Calculated properties

monoclinic benzene (C$_6$H$_6$) [P2$_1$/c, No. 14], -3% biaxial strain in the (001) plane by DD-PBE0 → computed bandgap 6.98 eV
Cu3 Mo3 Pt2 [R32, No. 155] by PBEsol+DMFT → computed bandgap 0.00 eV
Hf6 Sb2 V1 [P-62m, No. 189], at 1.5 GPa by GGA-PBEsol → computed bandgap 0.00 eV
Bi2 Hf6 Sn1 [P-62m, No. 189], -3% uniaxial strain along [0001] by HSE → computed bandgap 0.00 eV